Calculated properties

[rev-vdW-DF2] TiMoSe2Te2 [P3m1], I substituting for Te (next to 3 Mo), 25% I: density of states within about 0.4 eV of the Fermi level = 0.686 states/eV per atom
[mTASK] MgMn2P2O8F2 [P-1], Si substituting for P, 1 in 4: net spin moment of the cell = 1 μB, largest spin moment on one atom = 3.938 μB
[DFT-r2SCAN] Al3CoNb2, (10-10) thin film, ~13 Å thick, indexed on the ordered crystal's axes, outermost Al replaced by Ru: work function = 4.3 eV
[DFT-HSE06] (010)-oriented Ca6S5 surface [C2/m], film thickness 17.9 Å: ionization energy = 3.1 eV
[DFT-HSE06] Li2SnI4 [P-1], In substituting for Sn, 1 in 5: theoretical widest gap near the Fermi level = 1.538 eV, theoretical gap between filled and empty levels = 0.000 eV
[SG4] (010)-oriented SnPb4Se4Te surface [Cm], film thickness 8.7 Å: ionization energy = 4.4 eV
[MACE-MPA-0 (machine-learned potential)] BaPtZn [P-6m2]: energy of formation = -0.6 eV/atom
[DFT-HSE06] CsVSe3 [C2221] (remark: doubtful: it includes the strain energy of another functional's geometry): energy of formation = -0.9 eV/atom